DFT results

CH<sub>2</sub>C(ads) → CHC(ads) + H(ads) on C54-TiSi<sub>2</sub>(131) (Si/Ti termination, a < b < c) by rev-vdW-DF2 => length of the breaking C-H bond in the transition state 1.72 Å, imaginary frequency of the transition state (magnitude, rigid slab) 665 1/cm, Bader charge on the adsorbate in the transition state (net) -1.75 e, ZPE correction to the forward barrier -0.18 eV
electron-impact fragmentation of MoCl<sub>2</sub>Br gas into the cation MoClBr⁺ and the atomic anion Cl⁻ by r2SCAN-D4//ωB97X-D3(BJ) (remark: not checked against measurements) => thermochemical reaction threshold ΔE(0 K) 8.87 eV